When tetragonal CsAg5Te3 (P4_2/mnm) is calculated with HSE06, corrected for spin-orbit coupling, the calculated least direct gap is 0.57 eV.
Experiment gives CoSb3 (Im-3) a = 9.039 Å (skutterudite, 298 K). When cubic CoSb3 (cobalt triantimonide) (Im-3) is calculated with vdW-DF3-opt2, the lattice constant a is 9.069 Å.